Simulation summary

wurtzite-structure Al0.83Sc0.17N with 12.5% of its cation sites occupied by La, stress-free, one quasi-random Al34Sc8La6N48 cell | r2SCAN+rVV10 | mean Born effective charge of Al (perpendicular to c) 2.63 e | mean Born effective charge of Al (along c) 2.76 e | mean Born effective charge of La (perpendicular to c) 3.74 e | mean Born effective charge of La (along c) 3.90 e | mean Born effective charge of Sc (perpendicular to c) 3.14 e | mean Born effective charge of Sc (along c) 3.35 e
an O vacancy near the interface of amorphous SiO2 on amorphous InGaZnO4, 3.1 Å into the amorphous InGaZnO4 from interface 2, total charge +1, reaction: H in the O vacancy → the vacancy + H on a nearby anion | DFT-HSE06 (remark: one path at one site in one model; not checked against measurements) | forward barrier 1.00 eV
gaseous [MgF2]2, name: magnesium difluoride dimer | ωB97X-D3(BJ) | Hirshfeld charge on each Mg atom 0.75 e | least positive Hirshfeld charge on one F atom -0.44 e | most positive Hirshfeld charge on one F atom -0.31 e
amorphous InGaZnO4 generated with a cooling rate of 3 K/ps, 11 non-hydroxyl O atoms (those within 4 Å of the defect) at interstitial H (charge -1; as a hydroxyl; nearest metals Ga at 2.4 Å, Ga at 2.5 Å, Zn at 2.5 Å, Ga at 2.6 Å and In at 2.7 Å) | DFT-r2SCAN (remark: not checked against measurements; a learned potential made the glass; metals trap two of the electrons, and in HSE06 such forms are almost never as stable as charge +1; includes a lasting rearrangement of the glass; without the cell's charged background, about 0.2 eV higher per unit of positive charge) | mean initial-state O 1s binding-energy shift (relative to the same atoms without the defect) -0.06 eV
hfac* + H2O2* → Hhfac* + OOH* on Ir(111), Hhfac: hexafluoroacetylacetone (enol), hfac: hexafluoroacetylacetonate | harmonic transition-state theory on r2SCAN+rVV10//rev-vdW-DF2 (remark: the same calculation in rev-vdW-DF2 missed its lab check on barriers; a lower minimum lies just before the saddle) | log10 of the forward rate constant in s⁻¹ (200 °C, per site at unit coverages) 12.9 | log10 of the forward rate constant in s⁻¹ (300 °C, per site at unit coverages) 12.8 | log10 of the forward rate constant in s⁻¹ (400 °C, per site at unit coverages) 12.7
α-cristobalite SiO2(101) surface with 4.9 single silanol groups per nm², N atom (in a molecule with no bond to the surface; bonded to 2 C and Hf; accepting an H bond from O; one of 4 alike) of intact adsorbed Hf(NEt2)4, coverage 0.61 per nm² | HSE06 ΔSCF on r2SCAN+rVV10 geometries (remark: not checked against measurements; at best metastable, as a reacted form is lower) | core-level N 1s binding-energy shift (relative to N bonded to 2 C and Hf in gaseous Hf(NEt2)4) 0.30 eV
Ru3 on S-deficient monolayer MoS2 (freestanding, one S vacancy per 16 top S sites), lowest form found, unreacted with the surface | r2SCAN+rVV10 (remark: this method missed its lab check; each separated part has a vacancy of its own) | binding energy per atom against isolated adatoms (positive if bound) -0.47 eV | energy to detach one atom as an isolated adatom -0.28 eV
GaN(10-10) slab with each top Ga terminated by a single OH and each top N by a single H, surface O atom (bonded to H and Ga; accepting an H bond from N; level with the surface's top heavy atom; one of 6 alike) | r2SCAN+rVV10 | bond length O-H 0.97 Å | bond length O-Ga 1.82 Å | hydrogen-bond length from H to its acceptor (accepted from N) 2.26 Å